PBEsol+DMFT run on rhombohedral Ni₃Mg₂Si in No. 166 finished: largest lasting moment of a d shell in the paramagnet = 0.043 μB, largest instantaneous moment of a d shell = 0.928 μB, mass enhancement of the quasiparticles = 1.227
r2SCAN run on AuBi3O6 in P2/m (remark: doubtful: two programs disagree under PBEsol) finished: hole mass (harmonic mean over directions) = 1.448 m_e